First-principles data

| Formula | Symmetry | System | Method | Remark | Surface energy [J/m2] |
|---|---|---|---|---|---|
| SrCd | Pm-3m | (110) surface, 16.9 Å film | r²SCAN | - | 0.58 |
| Ga5As4Sb | Imm2 | (100) surface, 6.1 Å film | PBEsol | - | 0.69 |
| rock-salt tin monoarsenide(001) slab | Fm3̄m, No. 225 | 8.6 Å slab | SevenNet-0 (machine-learned potential) | - | 0.21 |
| MgNiF₄(100) slab | Cmmm, No. 65 | 9.9 Å slab | PBE | - | 0.57 |
| TaW6 | C2/m | (001) surface, 14.0 Å film | PBEsol | - | 4.10 |
| Ga3AsSb2 | Imm2 | (010) surface, 19.0 Å film | r²SCAN+D4 | doubtful: it includes the strain energy of another functional's geometry | 0.68 |
| orthorhombic calcium titanium trioxide(100) slab | - | 10.9 Å slab | PBEsol | - | 1.06 |
| GeSiO4 | P21/c | (001) surface, 7.1 Å film | PBE | - | 1.34 |
| SnGeSiN₄(010) slab | P2₁/m, No. 11 | 4.7 Å slab | PBE | - | 1.85 |
| HfMoN₂(112̄0) slab | P6̄m2, No. 187 | 7.2 Å slab | PBE | doubtful: it includes the strain energy of another functional's geometry | 1.12 |
| ordered Ga₀.₂Al₀.₈P₀.₈As₀.₂(112̄0) slab | R3m, No. 160 | 5.8 Å slab | PBEsol | - | 0.98 |
| Ti₂CrN₃(001) slab | Immm, No. 71 | 8.8 Å slab | PET-OMat-S (machine-learned potential) | - | 2.36 |